{"compound": "I-4 Cu2ZnSnSe4(001) on P4mm PbTiO3(100), fit 2", "method": "r²SCAN+rVV10", "work of separation W_sep [J/m²]": 1.12, "smallest cross-interface atomic separation [Å]": 2.12, "dipole-induced potential shift at the interface [eV]": 1.22}
{"compound": "cubic CaO(100) on a cubic BAs(100) substrate", "method": "r²SCAN+rVV10", "work of separation W_sep [J/m²]": 1.59, "smallest cross-interface atomic separation [Å]": 1.48, "dipole-induced potential shift at the interface [eV]": -3.34}